Simulation summary

LaScGa6 in P4/mmm, neutral interstitial N atom, pure-element reservoirs, 32-atom supercell | PET-OMat-S (machine-learned potential) | energy of formation 0.15 eV
Ga2SiTe in I-42d, neutral Te-on-Ga antisite defect, 64 atoms per supercell | HSE | computed largest Eg near the Fermi energy 0.869 eV | computed gap between the highest occupied and lowest unoccupied levels 0.000 eV
Hf3NbN4 in R-3m, (11-20) surface plane, 6.3 Å slab | r²SCAN | mean density of states in a window of roughly ±0.2 eV centred on EF 0.459 states/eV per atom
Au3Sn2 in Fdd2 | GGA-PBEsol | mean density of states in a window of roughly ±0.2 eV centred on EF 0.294 states/eV per atom
MgZn2S2Se in Cm, Cl substituting for S (next to 1 Mg and 3 Zn), 1 in 12 | r²SCAN | cell length a 13.10 Å | lattice parameter b 3.995 Å | cell parameter along the c axis 5.592 Å | mean dopant–neighbour distance over the 4 closest atoms 2.584 Å | change in average atomic volume 1.923 %
Li8N2Te in I4_1md, As replacing N, 1-in-8 replacement | optB88-vdW (remark: doubtful: it includes the strain energy of another functional's geometry) | substitution energy 0.25 eV
B2 IrAl in Pm-3m, Zr substituting for Ir, 1 in 16 | r²SCAN-L | mean density of states in a window of roughly ±0.4 eV centred on EF 0.449 states/eV per atom
ScFe2CP in Cmcm | PET-OMat-S (machine-learned potential) | volume 11.7 Å³ per atom
InAl3P4 in P-4m2, Sn replacing In, 1-in-4 replacement | PBE0 (remark: doubtful: differences from other cells or methods may come from unequal k-meshes, smearings or other settings) | computed largest Eg near the Fermi energy 2.284 eV | total spin moment ms of the cell 0.000 Bohr magnetons | max. atomic spin moment ms 0.000 Bohr magnetons
Hf2Au3 in P4/nmm, (100) surface, 5.3 Å film | HSE (remark: doubtful: it includes the strain energy of another functional's geometry) | surface formation energy 2.03 J/m²
silver dichromate (Ag2Cr2O7) in C2/m, Pb replacing Ag, 1-in-6 replacement | MVS | total spin moment ms of the cell 0.990 Bohr magnetons | max. atomic spin moment ms 0.234 Bohr magnetons
Ba4MnCuSi6 in Fmm2 | HSE (remark: not the ground state) | computed energy gap 0.00 eV
MgCdSSe in Cm | HSE | computed smallest direct gap 2.599 eV | hole effective mass (harmonic mean over directions) 0.629 m0
rhombohedral antimony telluride in R-3m, Co replacing Sb, 1-in-14 replacement | SevenNet-l3i5 (machine-learned potential) (remark: doubtful: it includes the strain energy of another functional's geometry) | substitution energy 0.50 eV
Ti4BTe2 in I4/m | r²SCAN | cell length a 10.14 Å | cell parameter along the c axis 4.782 Å
L10 VIr in P4/mmm, Ag replacing Ir, 1-in-16 replacement | r²SCAN | mean density of states in a window of roughly ±0.4 eV centred on EF 0.916 states/eV per atom